Calculated properties

| Compound | Case | Method | Remark | Lower bound of log10 of the TiN(100)-to-SiO2 uptake-rate ratio at 150 °C | Lower bound of log10 of the TiN(100)-to-SiO2 uptake-rate ratio at 250 °C | Lower bound of log10 of the TiN(100)-to-SiO2 uptake-rate ratio at 350 °C | log10 of the TiN(100)/SiO2 uptake rate ratio, upper limit, at 150 °C | log10 of the TiN(100)/SiO2 uptake rate ratio, upper limit, at 250 °C | log10 of the TiN(100)/SiO2 uptake rate ratio, upper limit, at 350 °C |
|---|---|---|---|---|---|---|---|---|---|
| TiN(100) (bare) versus OH-terminated a-SiO2 at 4.1 per nm² | initial uptake of tricarbonyl(trimethylenemethane)ruthenium after the inhibitor N,N-dimethylaniline (100 Pa; a full layer wherever it stays), p_precursor = 10 Pa | transition-state theory on rev-vdW-DF2//r²SCAN+rVV10 (no better than guessing on published processes) | this method missed its lab check on sticking probabilities; first steps on ideal surfaces, not a film's selectivity; one patch of a glass that a learned potential made; the limits are for a further step that takes 1 s or no time; the reference surface relaxed to a lower form; the slab has a lower form; this approach missed its lab check on selectivity | 2.6 | -0.4 | -2.2 | 7.3 | 7.9 | 8.5 |